With r2SCAN on r2SCAN+rVV10 geometries, we obtain for a free-standing (101) film of 6 cation layers cut from anatase (I41/amd) TiO2 (2×1 cell, bare, doped with 1 Zn for Ti and 1 O vacancy per 39 Å² cell, dopants in the middle layers) (remark: not checked against measurements) a solution energy (taking up wurtzite ZnO and giving off rutile TiO2) of 1.787 eV per Zn and a magnitude of the change on doping in the vacuum-level step of 0.08 eV.